First-principles data

LaRu3As2 (P6/mmm) by PBEsol -> formation energy -0.51 eV/atom
Co2TiAg (Pmm2) by PBEsol -> density 8.654 g/cc, lattice parameter along the a axis 2.748 angstrom, c 4.795 angstrom, mean distance d_avg of the 12 nearest atoms from the Ti site 2.627 angstrom